First-principles data

formula; symmetry; system; functional; remark; result
rutile stannic oxide; No. 136; Cr_Sn, charge +1, spin 1/2, about D2h symmetry, nucleus: O with 1 Cr at 1.89 Å and 2 Sn at 2.15 Å, 1.89 Å from the atom with the most spin, mean of 2 alike; DD-PBE0 on HSE06 geometries; the ground state is unsure; "¹⁷O hyperfine coupling (A_xx + A_yy + A_zz)/3 3.21 MHz; A_dip(¹⁷O) (A∥ = A_iso + 2A_dip) 3.90 MHz; eQV_zz/h at the ¹⁷O nucleus 4.77 MHz; net unpaired spin inside the atomic Voronoi polyhedron -0.052 electrons"
amorphous SiOCN with 11% H (modelled as Si40O40N18C10H14); -; reaction Si-C + H2S → Si-SH + H-C of one molecule with one Si-C bond, at one 1.88 Å bond picked as typical, with the attacked Si bonded to 2 O, 1 N and 1 C, and the leaving C to 4 Si at angles of 105°, 111° and 122° to the bond; PBE0-D3(BJ) on r2SCAN+rVV10 geometries; "barely checked against measurements; the glass is a bond-switching model; probably about 0.2 eV too low, to judge by coupled cluster on molecules"; "saddle-point energy (isolated molecule + pristine glass taken as zero) 2.29 eV; barrier height from the molecule's lowest-energy configuration adjacent to the bond 2.75 eV"
non-crystalline In–Ga–Zn oxide with [In]:[Ga]:[Zn] = 4:1:1; -; "O atom (bonded to 3 In and 1 Zn; 3.99 Å from the defect) at interstitial H (charge -1; as a hydroxyl; nearest metals In at 2.4 Å, Ga at 2.5 Å, In at 2.5 Å, In at 2.6 Å and Zn at 2.7 Å)"; HSE06 on r2SCAN geometries; "such values missed their lab check; a learned potential made the glass; it may ionize in a larger cell; metals trap two of the electrons, and in HSE06 such forms are almost never as stable as charge +1; includes a lasting rearrangement of the glass"; ¹⁷O quadrupolar coupling constant C_Q 1.55 MHz
cubic gallium(III) arsenide; -; P_Ga, charge +2, Td symmetry, local vibrational mode: the only one, 3-fold degenerate; DFT-r2SCAN; -; "harmonic wavenumber 337 cm-1; vibrational wavenumber in the harmonic approximation using a cell with 64 sites and a single k point 340 cm-1"